First-principles data

La6Ni23 (Fm-3m)
functional: DFT-r2SCAN
remark: the magnetic order is undecided
magnetization M: 0.18 μB per atom

GeSc6 (C2/c)
functional: DFT-r2SCAN
remark: the magnetic order is undecided
magnetization M: 0.00 μB per atom

C3SeY2 (C2/m)
functional: DFT-r2SCAN
magnetization M: 0.00 μB per atom

LaFeSnO5 (Pbam)
functional: r2SCAN+U+rVV10
magnetization M: 0.00 μB per atom

F5IrTi (Amm2)
functional: r2SCAN+U
remark: the magnetic order is undecided
magnetization M: 0.02 μB per atom

ErMnSi (Pnma)
functional: DFT-r2SCAN
remark: 4f moments left out
magnetization M: 0.00 μB per atom

O5RuV (Cc)
functional: r2SCAN+rVV10
magnetization M: 0.00 μB per atom

N2Si (Pa-3)
functional: r2SCAN+rVV10
magnetization M: 0.00 μB per atom

Zr5Ge4 (P41212)
functional: DFT-r2SCAN
magnetization M: 0.00 μB per atom

NaSi2W (P21/c)
functional: DFT-r2SCAN
magnetization M: 0.00 μB per atom

MgPdCu (P3m1)
functional: DFT-r2SCAN
magnetization M: 0.00 μB per atom

Te5Ti4 (P63/mmc)
functional: r2SCAN+rVV10
magnetization M: 0.00 μB per atom

GeLuNa (P63/mmc)
functional: DFT-r2SCAN
magnetization M: 0.00 μB per atom

ZrF4 (Cmcm)
functional: r2SCAN+rVV10
magnetization M: 0.00 μB per atom

Y4Sc5Zr2Rh9B16 (P-6m2)
functional: DFT-r2SCAN
magnetization M: 0.00 μB per atom

Ge2Se4Ta (P1)
functional: r2SCAN+rVV10
magnetization M: 0.00 μB per atom

CrFSe3Zr (C2/m)
functional: r2SCAN+rVV10
remark: the magnetic order is undecided
magnetization M: 0.50 μB per atom

Ni2CuC2 (P-3m1)
functional: DFT-r2SCAN
remark: the magnetic order is undecided
magnetization M: 0.28 μB per atom

VGe (P213)
functional: DFT-r2SCAN
magnetization M: 0.00 μB per atom

NY3 (P63/mmc)
functional: DFT-r2SCAN
magnetization M: 0.00 μB per atom

MnO4Tc (P2/c)
functional: DFT-r2SCAN
magnetization M: 0.00 μB per atom

CoU (Fd-3m)
functional: DFT-r2SCAN
magnetization M: 0.50 μB per atom

Cu3PdO4 (Pmmm)
functional: r2SCAN+U
magnetization M: 0.00 μB per atom

BiInO3 (P-1)
functional: DFT-r2SCAN
magnetization M: 0.00 μB per atom